Simulation summary

- 2H-WS2 [P63/mmc], Cl on S's site next to interstitial H, 2H polytype, at the measured lattice, charge -1, Cs symmetry, local vibrational mode: the 4th highest of 5, mostly of atoms other than the defect's H, in a phonon gap: r2SCAN meta-GGA mode KE fraction on one Cl (2.06 Å from defect H) 0.83
- zinc-blende GaP [F-43m], Cd on Ga's site next to Si on Ga's site, charge 0, Cs symmetry, local vibrational mode: the 2nd highest of 3: r2SCAN meta-GGA KE(defect Si)/KE(mode) 0.54, mode KE fraction on one P (2.28 Å from defect Si) 0.27, fraction of the mode's kinetic energy on a P atom 2.30 Å from the defect's Si atom (larger fraction of 2 such atoms) 0.07, lesser of the fractional contributions to the mode kinetic energy from the 2 P neighbours 2.30 Å away from the Si of the defect 0.07, angle between ⟨111⟩ and the displacement of the defect Si atom 26 degrees
- ordered Hf$_{0.5}$Zr$_{0.5}$O$_2$ [Pc, no. 7], carbon-on-oxygen substitution next to an yttrium-on-hafnium substitution, polar orthorhombic phase, Hf and Zr in alternate (001) planes, charge +1, at a 3-fold site of O, C1 symmetry, local vibrational mode: the only one: r2SCAN meta-GGA KE(defect C)/KE(mode) 0.79, proportion of the vibrational mode's kinetic energy carried by an O neighbour 1.50 Å away from the C of the defect (greater share of 2 such neighbours) 0.08, fractional contribution to the mode's kinetic energy from the smaller contributor of 2 oxygen atoms 1.50 Å from the defect's carbon 0.08
- cubic ZnTe, tellurium monovacancy next to hydrogen in an interstitial position, charge +1, C2v symmetry, local vibrational mode: the 4th highest of 4 found about its light atoms, mostly of atoms other than the defect's H, in a phonon gap: r2SCAN meta-GGA fraction of the mode's kinetic energy on a Zn atom 1.79 Å from the defect's H atom (larger fraction of 2 such atoms) 0.18, lesser of the fractional contributions to the mode kinetic energy from the 2 Zn neighbours 1.79 Å away from the H of the defect 0.17
- A-type La$_2$O$_3$, aluminum-on-lanthanum substitution next to a zirconium-on-lanthanum substitution, charge +1, C1 but nearly Cs symmetry, local vibrational mode: the 3rd highest of 4 found about its light atoms: r2SCAN meta-GGA KE(defect Al)/KE(mode) 0.39, proportion of the vibrational mode's kinetic energy carried by an O neighbour 1.81 Å away from the Al of the defect (greater share of 2 such neighbours) 0.36, fractional contribution to the mode's kinetic energy from the smaller contributor of 2 oxygen atoms 1.81 Å from the defect's aluminum 0.17, angle of the mode eigenvector to the crystallographic c axis at the defect's aluminum atom 85 degrees
- cubic BAs [F$\bar{4}$3m, no. 216], hydrogen in an interstitial position, charge +1, Cs symmetry, local vibrational mode: the 2nd highest of 3: r2SCAN meta-GGA (remark: less sure, as it changed much with one k-point) KE(defect H)/KE(mode) 0.64, mode KE fraction on one B (1.26 Å from defect H) 0.30, squared amplitude of the normalised mass-weighted eigenvector on one As atom at a distance of 1.60 Å from the defect H 0.03, angle between ⟨111⟩ and the displacement of the defect H atom 9 degrees
- ZrSiO$_4$ [I4$_1$/amd, no. 141], yttrium-on-zirconium substitution next to hydrogen in an interstitial position, charge 0, C1 symmetry, local vibrational mode: the 3rd highest of 4, in a phonon gap: r2SCAN meta-GGA (remark: the structure may be metastable in r2SCAN) squared amplitude of the normalised mass-weighted eigenvector on one O atom at a distance of 0.99 Å from the defect H 0.45, KE(defect H)/KE(mode) 0.26, fraction of the mode's kinetic energy on a nearby Si atom 0.20, angle of the mode eigenvector to the crystallographic c axis at the defect's hydrogen atom 41 degrees
- α-Al$_2$O$_3$, carbon-on-aluminum substitution next to an yttrium-on-aluminum substitution, charge -1, C1 symmetry, local vibrational mode: the 2nd highest of 2 found about its light atoms: r2SCAN meta-GGA (remark: the structure may be metastable in r2SCAN; may lie within the host's longitudinal optical band) KE(defect C)/KE(mode) 0.44, squared amplitude of the normalised mass-weighted eigenvector on one O atom at a distance of 1.52 Å from the defect C 0.06, squared amplitude of the normalised mass-weighted eigenvector on one O atom at a distance of 1.49 Å from the defect C 0.04, squared amplitude of the normalised mass-weighted eigenvector on one O atom at a distance of 1.46 Å from the defect C 0.04, angle of the mode eigenvector to the crystallographic c axis at the defect's carbon atom 72 degrees
- α-quartz GeO2 [P3121], Al on Ge's site next to P on Ge's site, charge 0, C1 symmetry, local vibrational mode: the 2nd highest of 12, mainly a stretch of O-P: r2SCAN meta-GGA squared amplitude of the normalised mass-weighted eigenvector on one O atom at a distance of 1.55 Å from the defect P 0.61, KE(defect P)/KE(mode) 0.24, angle of the mode eigenvector to the crystallographic c axis at the defect's phosphorus atom 34 degrees
- 3C-SiC, native carbon interstitial, 3C polytype, charge 0, D2d symmetry, local vibrational mode: the 2nd highest of 2, 2-fold degenerate: r2SCAN meta-GGA (remark: the ground state's spin is unsure) KE(defect C)/KE(mode) 0.38, proportion of the vibrational mode's kinetic energy localised on one carbon atom 1.38 Å from the defect's carbon 0.38, fraction of the mode's kinetic energy on a Si atom 1.77 Å from the defect's C atom (larger fraction of 2 such atoms) 0.05, normalised kinetic energy distribution (KED) weight of the Si atom contributing more to the mode out of 2 nearby 0.05, lesser of the fractional contributions to the mode kinetic energy from the 2 Si neighbours 1.77 Å away from the C of the defect 0.05, fractional contribution of a nearby silicon atom to the kinetic energy of the mode (lesser of 2 such contributions) 0.05
- β-Si3N4 [P63/m], Si on N's site next to Ti on Si's site, charge +2, Cs symmetry, local vibrational mode: the highest of 2, mainly a stretch of N-Si: r2SCAN meta-GGA (remark: the ground state's spin is unsure; may lie within the host's longitudinal optical band) squared amplitude of the normalised mass-weighted eigenvector on one N atom at a distance of 1.67 Å from the defect Si 0.65, KE(defect Si)/KE(mode) 0.12
- 2H-WSe$_2$, chlorine-on-selenium substitution next to hydrogen in an interstitial position, 2H polytype, at the measured lattice, charge -1, Cs symmetry, local vibrational mode: the highest of 3: r2SCAN meta-GGA KE(defect H)/KE(mode) 0.99, angle of the mode eigenvector to the crystallographic c axis at the defect's hydrogen atom 90 degrees
- diamond-cubic Ge, substitutional carbon dopant next to a substitutional nitrogen dopant, at the measured lattice, charge -3, C1 symmetry, local vibrational mode: the 5th highest of 5: r2SCAN meta-GGA KE(defect N)/KE(mode) 0.51, mode KE fraction on one Ge (2.13 Å from defect C) 0.18, KE(defect C)/KE(mode) 0.09, mode KE fraction on one Ge (1.86 Å from defect N) 0.07, mode KE fraction on one Ge (2.05 Å from defect C) 0.03, angle between ⟨110⟩ and the displacement of the defect N atom 9 degrees
- wurtzite GaN [P63mc], Be on Ga's site next to interstitial F, charge -1, Cs symmetry, local vibrational mode: the 6th highest of 7, in a phonon gap: r2SCAN meta-GGA KE(defect Be)/KE(mode) 0.46, squared amplitude of the normalised mass-weighted eigenvector on one N atom at a distance of 1.79 Å from the defect Be 0.14, squared amplitude of the normalised mass-weighted eigenvector on one N atom at a distance of 1.80 Å from the defect Be 0.11, squared amplitude of the normalised mass-weighted eigenvector on one N atom at a distance of 1.81 Å from the defect Be 0.07, KE(defect F)/KE(mode) 0.05, mode KE fraction on one Ga (2.50 Å from defect F) 0.02
- monoclinic ZrO$_2$, nitrogen-on-oxygen substitution next to an yttrium-on-zirconium substitution, charge +4, at a 3-fold site of O, C1 symmetry, local vibrational mode: the 2nd highest of 3, mainly a stretch of O-N: r2SCAN meta-GGA (remark: the structure may be metastable in r2SCAN) KE(defect N)/KE(mode) 0.62, squared amplitude of the normalised mass-weighted eigenvector on one O atom at a distance of 1.27 Å from the defect N 0.35
- ZB GaAs, sulfur-on-arsenic substitution next to a silicon-on-gallium substitution, charge 0, C3v symmetry, local vibrational mode: the highest of 3, shared by the defect's S and Si, 2-fold degenerate: r2SCAN meta-GGA fractional contribution to the mode's kinetic energy from the smaller contributor of 2 arsenic atoms 2.44 Å from the defect's silicon 0.02
- zincite (ZnO), nitrogen-on-oxygen substitution next to a silicon-on-zinc substitution, charge +1, Cs symmetry, local vibrational mode: the 2nd highest of 10: r2SCAN meta-GGA KE(defect Si)/KE(mode) 0.43, proportion of the vibrational mode's kinetic energy carried by an O neighbour 1.69 Å away from the Si of the defect (greater share of 2 such neighbours) 0.29, fractional contribution to the mode's kinetic energy from the smaller contributor of 2 oxygen atoms 1.69 Å from the defect's silicon 0.23, angle of the mode eigenvector to the crystallographic c axis at the defect's silicon atom 86 degrees
- CuAu-I ordered In$_{0.5}$Ga$_{0.5}$As, silicon-on-indium substitution next to hydrogen in an interstitial position, In and Ga in alternate (001) planes (the real alloy is mostly random), charge 0, Cs symmetry, local vibrational mode: the highest of 5, mainly a stretch of Si-H: r2SCAN meta-GGA KE(defect H)/KE(mode) 0.97, KE(defect Si)/KE(mode) 0.03, angle of the mode eigenvector to the crystallographic c axis at the defect's hydrogen atom 57 degrees